First-principles data

[GGA-PBEsol] monoclinic ScNb2O6 (scandium niobium oxide) (P21), +1% [100] uniaxial strain: volume = 11.8 Å³/atom
[SevenNet-l3i5 (machine-learned potential)] L12 Ni3Sn (Pm-3m), +0.5% biaxial strain in the (001) plane: energy relative to the unstrained cell = 0.369 meV/atom, mean in-plane stress, positive in tension = 0.903 GPa
[GGA-PBEsol] trigonal SrCoPdO6 (strontium cobalt palladium oxide) (P-31m), -2% [0001] uniaxial strain: largest spin moment on one atom = 1.137 μB, uniaxial stress, positive in tension = -1.525 GPa
[r2SCAN meta-GGA] CoAu3In4 (P-3m1): volume = 21.0 Å³/atom